First-principles data

Q: What does HSE06+D3 give for a nanosheet of monoclinic SSb6Te8 (#8) (thickness of 2 layers)?
A: The calculated smallest direct gap is 0.804 eV.

Task: estimate the PBEsol result for a (110)-oriented film of Fe2RhZr3 (~9 Å thick ({110} of the parent cubic lattice), outermost Fe replaced by Ni).
Answer: N(E) within ~0.2 eV of E_F 0.770 states/eV per atom, spin polarization near the Fermi level 14.64 % and max. atomic spin moment m_s 0.787 μB

Task: estimate the r²SCAN result for a S-for-As substitution (S_As) (site 1 of 3) in monoclinic AgAs3Sn2 (#9) (sublattice concentration 1/18).
Answer: cell length a 7.368 Å, b lattice parameter 12.90 Å, c 7.421 Å, average distance from the dopant site to its 4 nearest neighbors 2.654 Å and ΔV_atom/V_atom 0.133 %

Q: What does r²SCAN give for an Ag-for-Sn substitution (Ag_Sn) (3-fold site) in monoclinic tritin tetroxide (#14) (sublattice concentration 1/12) (remark: doubtful: it includes the strain energy of another functional's geometry)?
A: The substitution energy E_sub is 3.6 eV.